r²SCAN gives magnesium scandium oxide (MgSc₂O₄) (Pnma) a ρ_calc of 3.86 g/cm3, a decomposition energy ΔEd (compound minus competing phases) of 166 meV/atom and an E_coh per atom of 6.46 eV per atom.
r²SCAN+U predicts that nickel indium oxide (NiIn₃O₆) (P1̄) has a ρ_calc of 6.91 g/cm3, a decomposition energy ΔEd (compound minus competing phases) of 68 meV/atom and a N(EF) of 0.07 per eV per atom.
r²SCAN+rVV10 predicts that gold indium molybdenum sulfide (AuInMoS₄) (P2₁/c) has a ρ_calc of 5.70 g/cm3, a decomposition energy ΔEd (compound minus competing phases) of 55 meV/atom and an E_coh per atom of 4.20 eV per atom.
r²SCAN gives BaGa3SbO5 (P41) a ρ_calc of 3.89 g/cm3, a decomposition energy ΔEd (compound minus competing phases) of 283 meV/atom and an E_coh per atom of 4.54 eV per atom.
r²SCAN gives strontium gallium oxide (Sr₃GaO₂) (P2₁/m) a ρ_calc of 4.61 g/cm3, a decomposition energy ΔEd (compound minus competing phases) of 183 meV/atom, an E_coh per atom of 4.29 eV per atom and a N(EF) of 0.28 per eV per atom.
r²SCAN+rVV10 gives scandium telluride (Sc₄Te₅) (P6₃/mmc) (spin-restricted) a ρ_calc of 5.40 g/cm3, an E_coh per atom of 4.65 eV per atom and a N(EF) of 0.365 per eV per atom.
r²SCAN+U+rVV10 gives iron chromium oxide (Fe₂Cr₂O₉) (C2/m) a ρ_calc of 3.08 g/cm3 and a decomposition energy ΔEd (compound minus competing phases) of 90 meV/atom.
r²SCAN gives strontium lanthanum nickel telluride (SrLa₂NiTe₅) (P1) a ρ_calc of 6.25 g/cm3, a decomposition energy ΔEd (compound minus competing phases) of 140 meV/atom, an E_coh per atom of 4.26 eV per atom and a N(EF) of 0.11 per eV per atom.
r²SCAN gives manganese cobalt hydride (MnCo₃H) (I4mm) a ρ_calc of 8.04 g/cm3, a decomposition energy ΔEd (compound minus competing phases) of 152 meV/atom, an E_coh per atom of 3.89 eV per atom and a N(EF) of 0.65 per eV per atom.
r²SCAN gives Rh3F4 (P-3) a ρ_calc of 7.54 g/cm3, a decomposition energy ΔEd (compound minus competing phases) of 87 meV/atom, an E_coh per atom of 4.13 eV per atom and a N(EF) of 0.38 per eV per atom.
r²SCAN+rVV10 gives CuSeO₄ (Pnma) a ρ_calc of 4.72 g/cm3 and an E_coh per atom of 3.78 eV per atom.
r²SCAN+U gives copper vanadium oxide (Cu₄V₃O₈) (R3) a ρ_calc of 5.22 g/cm3 and a decomposition energy ΔEd (compound minus competing phases) of 58 meV/atom.